First-principles data

| Compound | Symmetry | System | Theory | Remark | Maximum zone-center phonon frequency (no LO-TO splitting) [cm-1] |
|---|---|---|---|---|---|
| YB6 | Pm-3m | - | DFT-r2SCAN | without LO-TO splitting | 1354 |
| YTeBr | #59 | +1% biaxial strain in the (001) plane | DFT (LDA) | without LO-TO splitting | 201 |